First-principles data

Mn2Ti (space group P63/mmc), (0001) slab, terminated by half a plane of Mn over Ti by r2SCAN meta-GGA -> surface energy 2.55 J/m²
Ga2Ge2O7 (space group P21/c), (001) slab, terminated by half a plane of O over O by r2SCAN meta-GGA -> surface energy 0.84 J/m²
WBa2O3F4 (space group Cc), (010) slab, terminated by BaO over F by r2SCAN meta-GGA -> surface energy 0.49 J/m²
Sr2ZnN2 (space group I4/mmm), (101) surface, ending in Sr over N by r2SCAN meta-GGA -> surface energy 1.01 J/m²
AgCsF3 (space group I4/mcm), (100) slab, terminated by F over CsAgF by r2SCAN meta-GGA -> surface energy 0.32 J/m²
Ba3GeO5 (space group P4/ncc), (100) slab, terminated by Ba over O by r2SCAN meta-GGA -> surface energy 0.74 J/m²
CoZr2P (space group P21/m), (10-1) slab, terminated by 2 Zr over CoP by r2SCAN meta-GGA -> surface energy 1.56 J/m²
parawollastonite (calcium metasilicate) (space group P21/c), (100) slab, terminated by O over Si, 2 O and O by r2SCAN meta-GGA -> surface energy 1.21 J/m²
Ru2Si (space group C2/m), (100) slab, terminated by Ru over Si by r2SCAN meta-GGA -> surface energy 2.80 J/m²
In (space group Fm-3m), (110) surface, ending in half a plane of In over In by r2SCAN meta-GGA -> surface energy 0.39 J/m² [lab value: In (I4/mmm): mean surface energy 0.6 J/m²]
LaCo2As2 (space group I4/mmm), (103) surface, ending in Co over As by r2SCAN meta-GGA -> surface energy 0.82 J/m²
Mo3V3Sb2 (space group R32), (01-12) slab, terminated by Sb over VMo by r2SCAN meta-GGA -> surface energy 2.05 J/m²
Ba10Bi4O3 (space group I4/mmm), (103) surface, ending in half a plane of Ba over BaO by r²SCAN+rVV10 -> surface energy 0.56 J/m²
YRbTe2 (space group P63/mmc), (0001) slab, terminated by half a plane of Rb over Te by r²SCAN+rVV10 (remark: The ionisation energy lies outside the usual range, so it may be wrong) -> surface energy 0.50 J/m²
Ta2Ge (space group Pnma), (100) slab, terminated by half a plane of Ge over Ta by r2SCAN meta-GGA -> surface energy 2.57 J/m²
BaAgSF (space group P4/nmm), (101) surface, ending in Ba over AgF by r2SCAN meta-GGA -> surface energy 0.65 J/m²
CrSrP2O7 (space group P21/c), (001) slab, terminated by O over Sr by r²SCAN+U -> surface energy 0.91 J/m²
RhLaCa2 (space group Cmcm), (010) slab, terminated by La over 2 Ca by r2SCAN meta-GGA -> surface energy 0.48 J/m²
Rh3Ca2O8 (space group C2/m), (31-1) slab, terminated by 2 O over Rh by r2SCAN meta-GGA -> surface energy 1.10 J/m²
LaMgGe (space group P4/nmm), (100) surface, ending in half a plane of LaMgGe over LaMgGe by r2SCAN meta-GGA -> surface energy 1.15 J/m²
ordered Sc2ZnIn0.5Ga0.5 (space group R-3m), (0001) slab, terminated by half a plane of In over Sc by r2SCAN meta-GGA -> surface energy 1.46 J/m²
CdAg2GeS4 (space group Pna21), (210) slab, terminated by Ag over AgS by r2SCAN meta-GGA -> surface energy 0.27 J/m²
CdCl2-type nickel(II) iodide, (0001) slab, terminated by I over Ni by r²SCAN+U+rVV10 -> surface energy 0.13 J/m²
Ga3PdRu2 (space group Cmmm), (010) slab, terminated by Ga over Ru by r2SCAN meta-GGA -> surface energy 1.72 J/m²